ordered In2.5Ga0.5Sn (Pbam)
functional: r²SCAN
electrons per atom (filled shells, In 5s): 1.3
band centre from the Fermi level (filled shells, In 5s): -4.44 eV
electrons per atom (filled shells, In 5p): 1.7
band centre from the Fermi level (filled shells, In 5p): -3.78 eV
electrons per atom (filled shells, Ga 4s): 1.4
band centre from the Fermi level (filled shells, Ga 4s): -5.24 eV

CuSc8Te3 (Pm)
functional: r²SCAN
electrons per atom (filled shells, Sc 3d): 1.9
band centre from the Fermi level (filled shells, Sc 3d): -1.39 eV
electrons per atom (filled shells, Cu 3d): 9.6
band centre from the Fermi level (filled shells, Cu 3d): -3.36 eV
electrons per atom (filled shells, Te 5s): 1.7
band centre from the Fermi level (filled shells, Te 5s): -12.64 eV